We ran r²SCAN on (111) cleavage through a layer of substitutional Ga on Al sites in Al [Fm-3m, #225] (gallium sheet concentration 3.63/nm², equivalent to 1 in every 4 primitive planar cells, neutral supercell, split at an interlayer distance of 2.30 Å) and found that its unrelaxed cleavage energy at full separation is 1.741 J m-2.
When (110) cleavage with H occupying interstitial sites on the fracture plane in Cu [Fm-3m, #225] (hydrogen sheet concentration 2.77/nm², equivalent to 1 in every 4 primitive planar cells, neutral supercell, split at an interlayer distance of 1.26 Å) is calculated with r²SCAN, the rigid decohesion energy at an opening of 0.25 Å is 0.247 J m-2, the rigid decohesion energy at an opening of 0.45 Å is 0.635 J m-2, the rigid decohesion energy at an opening of 0.56 Å is 0.870 J m-2, the rigid decohesion energy at an opening of 0.65 Å is 1.063 J m-2, the rigid decohesion energy at an opening of 0.9 Å is 1.567 J m-2 and the rigid decohesion energy at an opening of 1.4 Å is 2.367 J m-2.